With v2-sregTM, we obtain for Au substituting for Ni in NiO (Fm-3m) (6.25% Au) (remark: not the ground state; doubtful: the moment doesn't fit the electron count, so bands are partly filled on this k-mesh) a net spin moment of the cell of 28.64 μB and a largest spin moment on one atom of 1.658 μB.
Calculations on a neutral vacant Pt site (VPt) in intermetallic HfFe$_4$Pt (F$\bar{4}$3m) (24-atom supercell) with HSE (remark: doubtful) yield a net spin moment of the cell of 41.98 μB.
With PBEsol+D3(BJ), we obtain for Ge at the P position (GeP) in potassium difluorophosphate (Pnma) (1 out of 4) a net spin moment of the cell of 1 μB and a largest spin moment on one atom of 0.514 μB.
With r²SCAN, we obtain for Rh at the Ta position (RhTa) in ditantalum pentoxide (Cmmm) (1 out of 12) a net spin moment of the cell of 2 μB and a largest spin moment on one atom of 0.716 μB.